Calculated properties

- SnHf2SiO8 [Immm]: TPSS (remark: doubtful: it includes the strain energy of another functional's geometry) E_f -2.81 eV atom⁻¹
- La2 N1 [P-3m1]: r2SCAN+rVV10 E_f -1.07 eV atom⁻¹
- Li3 Sb1 Se4 [I-42m]: PET-OMAD-S (machine-learned potential) E_f -0.73 eV atom⁻¹
- Bi2 O6 S1 [C2/c]: r2SCAN+D3(BJ) E_f -1.54 eV atom⁻¹
- GaAl4N2Sb3 [I-4m2]: HSE06 hybrid DFT (remark: doubtful: it relaxed to a cell whose proportions differ from the given one's by over 8%) E_f -0.17 eV atom⁻¹
- Hg2 Mg3 Te6 Zn1 [P3m1]: DFT-LDA E_f -0.47 eV atom⁻¹
- Hf4 O1 [Pm-3m]: DFT (PBEsol) E_f -1.10 eV atom⁻¹
- K3MgCoBiO6 [C2]: MS1 (remark: doubtful: it includes the strain energy of another functional's geometry) E_f -1.49 eV atom⁻¹
- Hf1 O6 Pb2 Ti1 [Imm2]: DFT (PBEsol) E_f -2.40 eV atom⁻¹
- Li5PSe [P4/mmm]: RPA@r2SCAN E_f -1.03 eV atom⁻¹
- Ge2 Sn1 Te3 [Cm]: DFT-LDA (remark: doubtful: it includes the strain energy of another functional's geometry) E_f -0.14 eV atom⁻¹
- In1 O7 Si2 Y1 [C2]: r2SCAN meta-GGA E_f -3.04 eV atom⁻¹
- BaCd2AgSi [I4mm]: SOGGA E_f -0.28 eV atom⁻¹
- Mg3 O8 Sn2 Zn1 [R-3m]: r2SCAN+D3(BJ) (remark: doubtful: it includes the strain energy of another functional's geometry) E_f -2.31 eV atom⁻¹
- Se2 Ta1 Te2 W1 [P3m1]: HSE06 hybrid DFT (remark: doubtful: it includes the strain energy of another functional's geometry) E_f -0.49 eV atom⁻¹
- Ga1 Sb3 Zr2 [P-4m2]: OFR2 E_f -0.65 eV atom⁻¹
- Ba1 Ca2 La4 O10 Sr1 [I422]: DFT (PBEsol) E_f -3.03 eV atom⁻¹
- Ca3 O8 Zn5 [P3m1]: DFT (PBEsol) E_f -1.92 eV atom⁻¹
- Ni1 Pt7 [Fm-3m]: r2SCAN meta-GGA E_f -0.05 eV atom⁻¹
- Ta2ZrSi2C5 [P3m1]: r2SCAN meta-GGA E_f -0.11 eV atom⁻¹
- Sc2Se [P63mc]: HSE06 hybrid DFT E_f -1.12 eV atom⁻¹
- Li1 Pb1 Pd1 Y1 [F-43m]: BEEF-vdW E_f -0.60 eV atom⁻¹
- RbK4AgSb2 [R-3m]: SevenNet-0+D3(BJ) (machine-learned potential) E_f -0.41 eV atom⁻¹
- Al2 As4 In3 P1 [R3m]: HSE06 hybrid DFT E_f -0.44 eV atom⁻¹